Relaxed structures from a DFT study of an ordered alloy with Co on 1 of 16 Ru sites in Ru (P63/mmc); neutral Ru15Co cell of symmetry P-6m2, in tension along [0001]

They can include metastable forms, forms that only their symmetry keeps from distorting, and reference structures, such as a clean host or a free molecule. Many lattices were held, and may come from another functional.

The crystal with its guest (Ru15Co, net moment 0.7 μB), relaxed in r2SCAN with the lattice free:
{"group": "P-6m2", "cell": {"a": 5.387, "c": 8.485}, "sites": [["Co", "1a", 0, 0, 0], ["Ru", "1b", 0, 0, 0.5], ["Ru", "2i", "2/3", "1/3", 0.2506], ["Ru", "3j", 0.5005, 0.0009, 0], ["Ru", "3k", 0.0018, 0.5009, 0.5], ["Ru", "6n", 0.1645, 0.3291, 0.2484]]}

The crystal with its guest (Ru15Co, net moment 0.7 μB), relaxed in r2SCAN with its tensile strain held at 1% and its other strains free:
{"group": "P-6m2", "cell": {"a": 5.375, "c": 8.57}, "sites": [["Co", "1a", 0, 0, 0], ["Ru", "1b", 0, 0, 0.5], ["Ru", "2i", "2/3", "1/3", 0.2506], ["Ru", "3j", 0.5005, 0.0009, 0], ["Ru", "3k", 0.0015, 0.5007, 0.5], ["Ru", "6n", 0.1647, 0.3293, 0.2487]]}

The crystal with its guest (Ru15Co, net moment 0.7 μB), relaxed in r2SCAN with its tensile strain held at 2.5% and its other strains free:
{"group": "P-6m2", "cell": {"a": 5.358, "c": 8.697}, "sites": [["Co", "1a", 0, 0, 0], ["Ru", "1b", 0, 0, 0.5], ["Ru", "2i", "2/3", "1/3", 0.2504], ["Ru", "3j", 0.5004, 0.0008, 0], ["Ru", "3k", 0.0009, 0.5004, 0.5], ["Ru", "6n", 0.1649, 0.3298, 0.2492]]}

The crystal with its guest (Ru15Co, net moment 0.8 μB), relaxed in r2SCAN with its tensile strain held at 5% and its other strains free:
{"group": "P-6m2", "cell": {"a": 5.336, "c": 8.909}, "sites": [["Co", "1a", 0, 0, 0], ["Ru", "1b", 0, 0, 0.5], ["Ru", "2i", "2/3", "1/3", 0.25], ["Ru", "3j", 0.5003, 0.0006, 0], ["Ru", "3k", 0.5, 0, 0.5], ["Ru", "6n", 0.1652, 0.3305, 0.2502]]}

The crystal with its guest (Ru15Co, net moment 0.9 μB), relaxed in r2SCAN with its tensile strain held at 7.5% and its other strains free:
{"group": "P-6m2", "cell": {"a": 5.315, "c": 9.121}, "sites": [["Co", "1a", 0, 0, 0], ["Ru", "1b", 0, 0, 0.5], ["Ru", "2i", "2/3", "1/3", 0.2481], ["Ru", "3j", 0.5002, 0.0004, 0], ["Ru", "3k", 0.5003, 0.0006, 0.5], ["Ru", "6n", 0.1655, 0.331, 0.2522]]}

The crystal with its guest (Ru15Co, net moment 0.3 μB), relaxed in r2SCAN with its tensile strain held at 10% and its other strains free:
{"group": "P-6m2", "cell": {"a": 5.295, "c": 9.333}, "sites": [["Co", "1a", 0, 0, 0], ["Ru", "1b", 0, 0, 0.5], ["Ru", "2i", "2/3", "1/3", 0.2362], ["Ru", "3j", 0.0016, 0.5008, 0], ["Ru", "3k", 0.5011, 0.0022, 0.5], ["Ru", "6n", 0.1657, 0.3314, 0.2587]]}

The crystal with its guest (Ru15Co, net moment 0.4 μB), relaxed in r2SCAN with its tensile strain held at 12.5% and its other strains free:
{"group": "P-6m2", "cell": {"a": 5.272, "c": 9.545}, "sites": [["Co", "1a", 0, 0, 0], ["Ru", "1b", 0, 0, 0.5], ["Ru", "2i", "2/3", "1/3", 0.2252], ["Ru", "3j", 0.0041, 0.502, 0], ["Ru", "3k", 0.5012, 0.0023, 0.5], ["Ru", "6n", 0.1658, 0.3315, 0.2642]]}

The crystal with its guest (Ru15Co, net moment 0.8 μB), relaxed in r2SCAN with its tensile strain held at 8.75% and its other strains free:
{"group": "P-6m2", "cell": {"a": 5.305, "c": 9.227}, "sites": [["Co", "1e", "2/3", "1/3", 0], ["Ru", "1f", "2/3", "1/3", 0.5], ["Ru", "2h", "1/3", "2/3", 0.2427], ["Ru", "3j", 0.1663, 0.3327, 0], ["Ru", "3k", 0.1673, 0.3347, 0.5], ["Ru", "6n", 0.3354, 0.1677, 0.2547]]}

The crystal with its guest (Ru15Co, net moment 0.6 μB), relaxed in r2SCAN with its tensile strain held at 9.3% and its other strains free:
{"group": "P-6m2", "cell": {"a": 5.301, "c": 9.274}, "sites": [["Co", "1a", 0, 0, 0], ["Ru", "1b", 0, 0, 0.5], ["Ru", "2i", "2/3", "1/3", 0.2396], ["Ru", "3j", 0.0013, 0.5007, 0], ["Ru", "3k", 0.5009, 0.0018, 0.5], ["Ru", "6n", 0.1657, 0.3314, 0.2563]]}

The crystal with its guest (Ru15Co), relaxed in PBEsol with the lattice free:
{"group": "P-6m2", "cell": {"a": 5.36, "c": 8.453}, "sites": [["Co", "1a", 0, 0, 0], ["Ru", "1b", 0, 0, 0.5], ["Ru", "2i", "2/3", "1/3", 0.2505], ["Ru", "3j", 0.5003, 0.0006, 0], ["Ru", "3k", 0.002, 0.501, 0.5], ["Ru", "6n", 0.1646, 0.3292, 0.2482]]}

The crystal with its guest (Ru15Co), relaxed in PBEsol with its tensile strain held at 1% and its other strains free:
{"group": "P-6m2", "cell": {"a": 5.347, "c": 8.537}, "sites": [["Co", "1a", 0, 0, 0], ["Ru", "1b", 0, 0, 0.5], ["Ru", "2i", "2/3", "1/3", 0.2506], ["Ru", "3j", 0.5003, 0.0006, 0], ["Ru", "3k", 0.0018, 0.5009, 0.5], ["Ru", "6n", 0.1647, 0.3295, 0.2483]]}

The crystal with its guest (Ru15Co), relaxed in PBEsol with its tensile strain held at 2.5% and its other strains free:
{"group": "P-6m2", "cell": {"a": 5.331, "c": 8.664}, "sites": [["Co", "1e", "2/3", "1/3", 0], ["Ru", "1f", "2/3", "1/3", 0.5], ["Ru", "2h", "1/3", "2/3", 0.2506], ["Ru", "3j", 0.1669, 0.3339, 0], ["Ru", "3k", 0.166, 0.3321, 0.5], ["Ru", "6n", 0.3367, 0.1684, 0.2486]]}

The crystal with its guest (Ru15Co), relaxed in PBEsol with its tensile strain held at 5% and its other strains free:
{"group": "P-6m2", "cell": {"a": 5.307, "c": 8.875}, "sites": [["Co", "1a", 0, 0, 0], ["Ru", "1b", 0, 0, 0.5], ["Ru", "2i", "2/3", "1/3", 0.2506], ["Ru", "3j", 0.5001, 0.0002, 0], ["Ru", "3k", 0.0007, 0.5003, 0.5], ["Ru", "6n", 0.1653, 0.3306, 0.2492]]}

The crystal with its guest (Ru15Co), relaxed in PBEsol with its tensile strain held at 7.5% and its other strains free:
{"group": "P-6m2", "cell": {"a": 5.288, "c": 9.087}, "sites": [["Co", "1a", 0, 0, 0], ["Ru", "1b", 0, 0, 0.5], ["Ru", "2i", "2/3", "1/3", 0.2508], ["Ru", "3j", 0.0002, 0.5001, 0], ["Ru", "3k", 0.0004, 0.5002, 0.5], ["Ru", "6n", 0.1655, 0.3311, 0.2497]]}

The crystal with its guest (Ru15Co, net moment 0.6 μB), relaxed in PBEsol with its tensile strain held at 12.5% and its other strains free:
{"group": "P-6m2", "cell": {"a": 5.252, "c": 9.509}, "sites": [["Co", "1a", 0, 0, 0], ["Ru", "1b", 0, 0, 0.5], ["Ru", "2i", "2/3", "1/3", 0.2514], ["Ru", "3j", 0.0001, 0.5, 0], ["Ru", "3k", 0.0003, 0.5001, 0.5], ["Ru", "6n", 0.166, 0.332, 0.2515]]}

The crystal with its guest (Ru15Co, net moment 0.7 μB), relaxed in PBEsol with its tensile strain held at 15% and its other strains free:
{"group": "P-6m2", "cell": {"a": 5.22, "c": 9.721}, "sites": [["Co", "1a", 0, 0, 0], ["Ru", "1b", 0, 0, 0.5], ["Ru", "2i", "2/3", "1/3", 0.2222], ["Ru", "3j", 0.005, 0.5025, 0], ["Ru", "3k", 0.5016, 0.0032, 0.5], ["Ru", "6n", 0.166, 0.332, 0.2672]]}

The crystal with its guest (Ru15Co, net moment 0.7 μB), relaxed in PBEsol with its tensile strain held at 13.75% and its other strains free:
{"group": "P-6m2", "cell": {"a": 5.232, "c": 9.615}, "sites": [["Co", "1a", 0, 0, 0], ["Ru", "1b", 0, 0, 0.5], ["Ru", "2i", "2/3", "1/3", 0.2257], ["Ru", "3j", 0.0044, 0.5022, 0], ["Ru", "3k", 0.5014, 0.0027, 0.5], ["Ru", "6n", 0.1659, 0.3319, 0.2644]]}

The crystal with its guest (Ru15Co, net moment 0.6 μB), relaxed in PBEsol with its tensile strain held at 13.13% and its other strains free:
{"group": "P-6m2", "cell": {"a": 5.238, "c": 9.563}, "sites": [["Co", "1a", 0, 0, 0], ["Ru", "1b", 0, 0, 0.5], ["Ru", "2i", "2/3", "1/3", 0.2276], ["Ru", "3j", 0.0041, 0.502, 0], ["Ru", "3k", 0.5013, 0.0026, 0.5], ["Ru", "6n", 0.1659, 0.3318, 0.263]]}

The crystal with its guest (Ru15Co, net moment 0.6 μB), relaxed in PBEsol with its tensile strain held at 12.81% and its other strains free:
{"group": "P-6m2", "cell": {"a": 5.241, "c": 9.536}, "sites": [["Co", "1a", 0, 0, 0], ["Ru", "1b", 0, 0, 0.5], ["Ru", "2i", "2/3", "1/3", 0.2286], ["Ru", "3j", 0.0039, 0.5019, 0], ["Ru", "3k", 0.5012, 0.0024, 0.5], ["Ru", "6n", 0.1659, 0.3318, 0.2622]]}

The crystal with its guest (Ru15Co), relaxed in PBEsol with its tensile strain held at 8.75% and its other strains free:
{"group": "P-6m2", "cell": {"a": 5.277, "c": 9.192}, "sites": [["Co", "1a", 0, 0, 0], ["Ru", "1b", 0, 0, 0.5], ["Ru", "2i", "2/3", "1/3", 0.251], ["Ru", "3j", 0.0001, 0.5, 0], ["Ru", "3k", 0.0003, 0.5002, 0.5], ["Ru", "6n", 0.1657, 0.3313, 0.2501]]}

The crystal with its guest (Ru15Co, net moment 0.2 μB), relaxed in PBEsol with its tensile strain held at 11.25% and its other strains free:
{"group": "P-6m2", "cell": {"a": 5.259, "c": 9.404}, "sites": [["Co", "1a", 0, 0, 0], ["Ru", "1b", 0, 0, 0.5], ["Ru", "2i", "2/3", "1/3", 0.2513], ["Ru", "3j", 0.0003, 0.5001, 0], ["Ru", "3k", 0.0002, 0.5001, 0.5], ["Ru", "6n", 0.1659, 0.3318, 0.2508]]}

The crystal with its guest (Ru15Co, net moment 0.4 μB), relaxed in PBEsol with its tensile strain held at 11.87% and its other strains free:
{"group": "P-6m2", "cell": {"a": 5.255, "c": 9.456}, "sites": [["Co", "1e", "2/3", "1/3", 0], ["Ru", "1f", "2/3", "1/3", 0.5], ["Ru", "2h", "1/3", "2/3", 0.2511], ["Ru", "3j", 0.1665, 0.333, 0], ["Ru", "3k", 0.1666, 0.3331, 0.5], ["Ru", "6n", 0.3348, 0.1674, 0.2513]]}

The crystal with its guest (Ru15Co, net moment 0.6 μB), relaxed in PBEsol with its tensile strain held at 12.18% and its other strains free:
{"group": "P-6m2", "cell": {"a": 5.246, "c": 9.482}, "sites": [["Co", "1a", 0, 0, 0], ["Ru", "1b", 0, 0, 0.5], ["Ru", "2i", "2/3", "1/3", 0.2301], ["Ru", "3j", 0.0036, 0.5018, 0], ["Ru", "3k", 0.5012, 0.0024, 0.5], ["Ru", "6n", 0.1659, 0.3319, 0.2602]]}

The crystal with its guest (Ru15Co, net moment 0.3 μB), relaxed in PBEsol with its tensile strain held at 11.56% and its other strains free:
{"group": "P-6m2", "cell": {"a": 5.257, "c": 9.43}, "sites": [["Co", "1a", 0, 0, 0], ["Ru", "1b", 0, 0, 0.5], ["Ru", "2i", "2/3", "1/3", 0.2511], ["Ru", "3j", 0.0003, 0.5001, 0], ["Ru", "3k", 0.0002, 0.5001, 0.5], ["Ru", "6n", 0.1659, 0.3318, 0.2511]]}

The crystal with its guest (Ru15Co), relaxed in PBEsol with its tensile strain held at 10.4% and its other strains free:
{"group": "P-6m2", "cell": {"a": 5.265, "c": 9.332}, "sites": [["Co", "1e", "2/3", "1/3", 0], ["Ru", "1f", "2/3", "1/3", 0.5], ["Ru", "2h", "1/3", "2/3", 0.2512], ["Ru", "3j", 0.1666, 0.3332, 0], ["Ru", "3k", 0.1665, 0.3331, 0.5], ["Ru", "6n", 0.335, 0.1675, 0.2506]]}

The crystal with its guest (Ru15Co, net moment 0.1 μB), relaxed in PBEsol with its tensile strain held at 10.82% and its other strains free:
{"group": "P-6m2", "cell": {"a": 5.262, "c": 9.367}, "sites": [["Co", "1a", 0, 0, 0], ["Ru", "1b", 0, 0, 0.5], ["Ru", "2i", "2/3", "1/3", 0.2509], ["Ru", "3j", 0.0002, 0.5001, 0], ["Ru", "3k", 0.0002, 0.5001, 0.5], ["Ru", "6n", 0.1658, 0.3317, 0.251]]}

The crystal with its guest (Ru15Co, net moment 0.2 μB), relaxed in PBEsol with its tensile strain held at 11.04% and its other strains free:
{"group": "P-6m2", "cell": {"a": 5.261, "c": 9.386}, "sites": [["Co", "1a", 0, 0, 0], ["Ru", "1b", 0, 0, 0.5], ["Ru", "2i", "2/3", "1/3", 0.2504], ["Ru", "3j", 0.0003, 0.5001, 0], ["Ru", "3k", 0.0001, 0.5001, 0.5], ["Ru", "6n", 0.1658, 0.3317, 0.2514]]}

The crystal with its guest (Ru15Co, net moment 0.3 μB), relaxed in PBEsol with its tensile strain held at 10.4% and its other strains free:
{"group": "P-6m2", "cell": {"a": 5.263, "c": 9.332}, "sites": [["Co", "1a", 0, 0, 0], ["Ru", "1b", 0, 0, 0.5], ["Ru", "2i", "2/3", "1/3", 0.2411], ["Ru", "3j", 0.0016, 0.5008, 0], ["Ru", "3k", 0.5004, 0.0009, 0.5], ["Ru", "6n", 0.1658, 0.3317, 0.2538]]}

The crystal with its guest (Ru15Co), relaxed in PBEsol with its tensile strain held at 10% and its other strains free:
{"group": "P-6m2", "cell": {"a": 5.268, "c": 9.298}, "sites": [["Co", "1a", 0, 0, 0], ["Ru", "1b", 0, 0, 0.5], ["Ru", "2i", "2/3", "1/3", 0.2473], ["Ru", "3j", 0.0008, 0.5004, 0], ["Ru", "3k", 0.5002, 0.0003, 0.5], ["Ru", "6n", 0.1658, 0.3317, 0.252]]}

The crystal with its guest (Ru15Co), relaxed in RPBE with the lattice free:
{"group": "P-6m2", "cell": {"a": 5.447, "c": 8.583}, "sites": [["Co", "1a", 0, 0, 0], ["Ru", "1b", 0, 0, 0.5], ["Ru", "2i", "2/3", "1/3", 0.2506], ["Ru", "3j", 0.5003, 0.0006, 0], ["Ru", "3k", 0.002, 0.501, 0.5], ["Ru", "6n", 0.1646, 0.3292, 0.2484]]}

The crystal with its guest (Ru15Co), relaxed in RPBE with its tensile strain held at 1% and its other strains free:
{"group": "P-6m2", "cell": {"a": 5.435, "c": 8.669}, "sites": [["Co", "1a", 0, 0, 0], ["Ru", "1b", 0, 0, 0.5], ["Ru", "2i", "2/3", "1/3", 0.2506], ["Ru", "3j", 0.5003, 0.0005, 0], ["Ru", "3k", 0.0017, 0.5009, 0.5], ["Ru", "6n", 0.1647, 0.3295, 0.2486]]}

The crystal with its guest (Ru15Co), relaxed in RPBE with its tensile strain held at 2.5% and its other strains free:
{"group": "P-6m2", "cell": {"a": 5.418, "c": 8.797}, "sites": [["Co", "1a", 0, 0, 0], ["Ru", "1b", 0, 0, 0.5], ["Ru", "2i", "2/3", "1/3", 0.2506], ["Ru", "3j", 0.5002, 0.0005, 0], ["Ru", "3k", 0.0013, 0.5006, 0.5], ["Ru", "6n", 0.165, 0.3299, 0.2489]]}

The crystal with its guest (Ru15Co), relaxed in RPBE with its tensile strain held at 5% and its other strains free:
{"group": "P-6m2", "cell": {"a": 5.394, "c": 9.012}, "sites": [["Co", "1a", 0, 0, 0], ["Ru", "1b", 0, 0, 0.5], ["Ru", "2i", "2/3", "1/3", 0.2507], ["Ru", "3j", 0.5001, 0.0002, 0], ["Ru", "3k", 0.0006, 0.5003, 0.5], ["Ru", "6n", 0.1653, 0.3306, 0.2496]]}

The crystal with its guest (Ru15Co, net moment 0.4 μB), relaxed in RPBE with its tensile strain held at 7.5% and its other strains free:
{"group": "P-6m2", "cell": {"a": 5.376, "c": 9.227}, "sites": [["Co", "1a", 0, 0, 0], ["Ru", "1b", 0, 0, 0.5], ["Ru", "2i", "2/3", "1/3", 0.2509], ["Ru", "3j", 0.0002, 0.5001, 0], ["Ru", "3k", 0.0003, 0.5001, 0.5], ["Ru", "6n", 0.1656, 0.3312, 0.2503]]}

The crystal with its guest (Ru15Co, net moment 0.7 μB), relaxed in RPBE with its tensile strain held at 8.75% and its other strains free:
{"group": "P-6m2", "cell": {"a": 5.366, "c": 9.334}, "sites": [["Co", "1a", 0, 0, 0], ["Ru", "1b", 0, 0, 0.5], ["Ru", "2i", "2/3", "1/3", 0.2478], ["Ru", "3j", 0.0006, 0.5003, 0], ["Ru", "3k", 0.5002, 0.0004, 0.5], ["Ru", "6n", 0.1657, 0.3314, 0.2525]]}

The crystal with its guest (Ru15Co, net moment 0.8 μB), relaxed in RPBE with its tensile strain held at 9.38% and its other strains free:
{"group": "P-6m2", "cell": {"a": 5.363, "c": 9.388}, "sites": [["Co", "1a", 0, 0, 0], ["Ru", "1b", 0, 0, 0.5], ["Ru", "2i", "2/3", "1/3", 0.2448], ["Ru", "3j", 0.0012, 0.5006, 0], ["Ru", "3k", 0.5005, 0.001, 0.5], ["Ru", "6n", 0.1658, 0.3316, 0.2541]]}

The crystal with its guest (Ru15Co, net moment 0.5 μB), relaxed in RPBE with its tensile strain held at 12.5% and its other strains free:
{"group": "P-6m2", "cell": {"a": 5.335, "c": 9.656}, "sites": [["Co", "1a", 0, 0, 0], ["Ru", "1b", 0, 0, 0.5], ["Ru", "2i", "2/3", "1/3", 0.2267], ["Ru", "3j", 0.0045, 0.5023, 0], ["Ru", "3k", 0.5017, 0.0034, 0.5], ["Ru", "6n", 0.1657, 0.3315, 0.2636]]}

The crystal with its guest (Ru15Co, net moment 0.8 μB), relaxed in RPBE with its tensile strain held at 10% and its other strains free:
{"group": "P-6m2", "cell": {"a": 5.357, "c": 9.441}, "sites": [["Co", "1a", 0, 0, 0], ["Ru", "1b", 0, 0, 0.5], ["Ru", "2i", "2/3", "1/3", 0.2403], ["Ru", "3j", 0.0021, 0.5011, 0], ["Ru", "3k", 0.5008, 0.0016, 0.5], ["Ru", "6n", 0.1659, 0.3318, 0.2559]]}
